DFT results

CCSD(T)//PBE0-D3(BJ) run on gas-phase reaction Co2(CO)8 → Co2(CO)7 + CO (remark: not checked against measurements; a large T1 diagnostic; a ground state's spin is unsure) finished: enthalpy of reaction at 298 K = 92.1 kJ/mol
r2SCAN-D4//PBE0-D3(BJ) run on gas-phase reaction As(OtBu)3 + H2O → As(OH)(OtBu)2 + tBuOH (remark: not checked against measurements) finished: enthalpy of reaction at 298 K = -4.6 kJ/mol